With PBEsol ΔSCF on r2SCAN+rVV10 geometries, we obtain for a surface Hf atom (bonded to 6 O and H; 1.6 Å below the adsorbate-free surface's top heavy atom) beside reacted SiH3Cl (split into SiH3 (on Hf and O) and Cl (on Hf)) on hydroxylated monoclinic HfO2(-111), with 2.3 terminal OH and 2.3 bridging OH per nm² (coverage 0.76 per nm²) (remark: its lab check passed, but had no case like this; other products may be lower; less sure for a transition metal in a compound) a core-level Hf 4f7/2 binding-energy shift (relative to the substrate's own line) of 0.16 eV.